Simulation summary

tetragonal zircon BVO(100) surface (space group I4₁/amd, #141) | r²SCAN | ionization energy 7.67 eV
Y2IrO6 (space group P212121) | r²SCAN | volume 13.4 Å³/atom
orthorhombic La2 Ni4 Zn5 (space group Fmmm, #69) | r²SCAN | formation energy -0.32 eV/atom
cubic magnesia(100) surface (space group Pm3̄m, #221) | r²SCAN | surface energy 0.65 J/m2; vs measured: MgO (phase not stated): surface energy = 1.2 J/m² ((100) face, 77 K)
orthorhombic Cu1 K1 La2 Se4 (space group Cmcm, #63) | HSE | calculated least direct gap 1.87 eV
orthorhombic K2 Pt1 Te2 (space group Immm, #71) | r²SCAN | density 5.38 g/cm³ | energy above competing phases -45 meV/atom | cohesive energy 3.35 eV/atom
Ca2NdNbO6 (space group Pc) | HSE06 under pressure (with r2SCAN's cells and pressures) (remark: 4f levels left out) | least direct HSE06 gap's slope with the logarithm of the volume -1.15 eV
tetragonal Ag1 F1 Sr1 Te1 (space group P4/nmm, #129) | HSE | calculated least direct gap 2.22 eV
tetragonal Ba3 O7 V2(001) surface (space group I4/mmm, #139) | r²SCAN | surface energy 0.37 J/m2
monoclinic manganese trifluoride (space group C2/c, #15) | r2SCAN+U | shear modulus 23 GPa | Young's modulus 54 GPa
Co3Ir7 (space group C2/m) | r²SCAN | bulk modulus 304 GPa
LaO(O2) (space group Cmcm) | r²SCAN (remark: the magnetic order is undecided) | largest atomic moment 0.33 μB | magnetisation 0.00 T | lead of parallel spins over the best other order -1 meV per magnetic atom
tetragonal Mo1 Ta1 Ti1 (space group I4mm, #107), double counting: fixed, bands: r2scan, kelvin: 600 | r2SCAN+DMFT at 600 K with a fixed double counting, paramagnetic | paramagnet's gap by DMFT 0.0 eV | mass enhancement by DMFT 1.09 | electronic heat capacity coefficient γ by DMFT, per formula unit 10.1 mJ/(mol K²) | paramagnet's largest lasting local moment along one axis by DMFT 0.14 μB | largest instantaneous local moment along one axis by DMFT 1.70 μB
rhombohedral Ca4 Ir1 O6 (space group R3̄c, #167) | r²SCAN | density 5.32 g/cm³ | energy above competing phases 30 meV/atom | cohesive energy 5.55 eV/atom | states at Fermi level 0.07 per eV per atom
monoclinic Bi2 Li1 O6 Sr2 (space group P2₁, #4) | r²SCAN | formation energy -1.95 eV/atom
hexagonal In2 Pt3(101̄3) surface (space group P6₃/mmc, #194) | r²SCAN | work function 4.76 eV